formula	space group	case	functional	remark	result
4H-silicon carbide	P6_3mc	silicon-site vacancy next to a vanadium-on-silicon substitution, 4H polytype, charge -2, spin 1/2, on the hexagonal site of Si and the quasi-cubic site of Si, about C1 symmetry, nucleus: C with 3 Si at 1.82 to 1.83 Å, with the most spin	hybrid DFT (HSE06)	the ground state is unsure	carbon-13 contact hyperfine coupling 120 MHz; dipolar ¹³C hyperfine coupling constant T (A∥ = a_iso + 2T) 54.5 MHz; site spin magnetisation (Voronoi-cell integration) 0.620 electrons; atomic s spin population ρ_s (PAW sphere) 0.027 electrons; local p-channel spin population (PAW-sphere projection) 0.310 electrons
CH3CH(CH2)NCHCH adsorbed on Ni/Si-terminated NiSi(010) (axes b < a < c)	-	-	r2SCAN+rVV10//rev-vdW-DF2	the same calculation in rev-vdW-DF2 missed its lab check	energy of formation from CH4(g), NH3(g) and H2(g) 3.33 eV
CO loss from adsorbed Rh(hfac)(CO)2, Rh(hfac)(CO)2* → Rh(hfac)(CO)* + CO*, on Rh(211) at an O precoverage of 5.6 nm⁻²	-	1.78 nm² cell, hfac: hexafluoroacetylacetonate	optB88-vdW//rev-vdW-DF2	the same calculation in rev-vdW-DF2 missed its lab check on clean surfaces' barriers; it binds differently on the clean surface	transition-state energy relative to that on the clean surface, both referenced to the gas phase 1.75 eV
β-ZrF4(100) + 1 ZrF4 unit	-	reaction Zr(tfac)2* + 2 F* → ZrF2(tfac)2(g) (tfac = trifluoroacetylacetonate) at the added Zr atom (originally bonded to 6 F), 1.54 nm² cell	r2SCAN+rVV10	not checked against measurements	energy change on desorption of the etch product 2.78 eV
SiH2I2 on θ-TaN(0001) capped by one full layer of NH standing in for the next N layer	-	coverage 1.12 per nm², reacted: split into SiH2I (on N) and I (unbound), 1 I-Si bond opened	r2SCAN+rVV10	not checked against measurements; an idealized termination; other products may be lower	reactive adsorption energy relative to the gas-phase molecule (negative = exothermic) -0.72 eV
crystalline InGaZnO4 (R3m) containing 4.9×10²⁰ cm⁻³ of substitutional Ta on 4% of the Ga positions	-	crystal with Ga and Zn in separate layers, periodic array of neutral dopants, at the undoped r2SCAN lattice, no spin-orbit coupling	TASK on r2SCAN geometries	not checked against measurements	mean energy of the second-lowest Ta d level in the conduction band above the valence band edge 4.86 eV; E − E_V at the bottom of the second-lowest Ta d conduction-band level 4.73 eV; upper band edge of the 2nd-lowest Ta d level in the CB above the VB edge 4.96 eV; fractional occupation of the second-lowest Ta d level in the CB 0.0 %; Ta character of the second-lowest Ta d resonance in the conduction band 48 %
PtAl2	Fm-3m	Ta on Pt's site, rich limits set by the pure elements or spontaneous vacancies, ignoring other compounds	RPBE on r2SCAN geometries	not checked against measurements	dissolution energy of Ta from bulk Ta (Pt-rich) 4.84 eV; dissolution energy of Ta from bulk Ta (Al-rich) 2.20 eV
gas-phase dissociative electron attachment e⁻ + YPhCl2 → YPhCl + Cl⁻	-	-	CCSD(T)//ωB97X-D3(BJ)	not checked against measurements	0 K thermochemical limit for the reaction 1.82 eV
amorphous SiO2 surface carrying 4.1 × 10¹⁴ OH/cm²	-	band of the O-H stretch of hydrogen-bonded OH bonded to Si (the 2nd highest in wavenumber of 3 such; one mode per cell) at the reacting site after the step O-H* + SiMe3(NEt2) → O-SiMe2(NEt2)* + CH4, 1.5 nm² cell	DFT (PBEsol)	not checked against measurements; one small patch, and a learned potential made the glass; the product may have lower forms	infrared band strength per cell for out-of-plane polarisation 0.1 km/mol
P substituting for C, plus added H, near the SiO2/4H-SiC(11-20) interface	-	2.1 Å into the 4H-SiC from interface 1	hybrid DFT (HSE06)	one site in one model; includes a wider rearrangement of the stack; not checked against measurements	hydrogen binding energy (> 0 if bound) relative to the interstitial 6.8 Å within 4H-SiC, E_F at the VBM of 4H-SiC 1.49 eV
elementary step HCHO* → CH2* + O* at the Hf/N-terminated (100) surface of HfN	-	-	harmonic transition-state theory on rev-vdW-DF2	this method missed its lab check on barriers	decadic logarithm of the forward rate coefficient in s⁻¹ at 200 °C 3.1; decadic logarithm of the forward rate coefficient in s⁻¹ at 300 °C 4.9; decadic logarithm of the forward rate coefficient in s⁻¹ at 400 °C 6.2; log10 of the reverse rate constant in s⁻¹ at 300 °C, per site at unit coverages 3.6; common logarithm of the reaction probability per molecule striking the surface from the gas at 300 °C 0.0
VSi2	P6222	free-standing 0.74 nm thick (10-11) film, 16 atomic layers, both faces Si-terminated and cut 0.60 Å above the next Si layer	PBEsol on rescaled r2SCAN geometries	this method missed its lab check on elements' work functions	work function 5.03 eV